Calculations on interstitial manganese atom at a 90° Shockley partial dislocation in Si (Fd-3m) (Burgers vector 1/6⟨112⟩, line along ⟨110⟩, glide plane (111), core structure: glide set, with the double-period reconstruction, one defect per 15.4 Å of line) with dielectric-dependent r2SCAN hybrid on r2SCAN geometries (remark: the same calculation in r2SCAN missed its lab check) yield a defect–dislocation interaction energy at defect charge q = +1, with attraction counted as positive of 0.38 eV. With r2SCAN+rVV10 on r2SCAN geometries, we obtain for one impact of a neutral 35 eV Ar atom on isolated h-BN monolayer (incident along the normal, aimed at a point 0.1 Å from the middle of the widest gap between the top atoms, on a line that passes 1.35 Å from N at the top and 1.38 Å from B at the top, slab at 0 K, at the moment of the greatest force on the projectile) (remark: not checked against measurements; one trajectory, not a mean) a PE vs. resting slab + distant projectile of 16.18 eV.